Calculated properties

CdCuRbSe2 (Cmme) was studied in r2SCAN+rVV10, where its energy above hull equals 41 meV/atom, its cohesive energy equals 3.12 eV/atom and its density equals 5.13 g/cm³.
Within r2SCAN, F5K2Tl (Pnma) is found to have an electrons per atom (filled shells, F 2p) of 5.7 and a band centre from the valence band top (filled shells, F 2p) of -0.91 eV.
Mo2CoB2 (Immm) was studied in r2SCAN, where its states at the Fermi level per eV per atom of its element (Mo 4d) equals 0.62, its states at the Fermi level per eV per atom of its element (Co 3d) equals 1.09 and its states at the Fermi level per eV per atom of its element (B 2p) equals 0.094.
Within r2SCAN+rVV10, C8H8NO9Pr (P-1) is found to have an elastic constant (C11) of 46.1 GPa, an elastic constant (C12) of 30.8 GPa, an elastic constant (C13) of 19.9 GPa, an elastic constant (C22) of 65.6 GPa, an elastic constant (C23) of 17.0 GPa and an elastic constant (C33) of 62.6 GPa.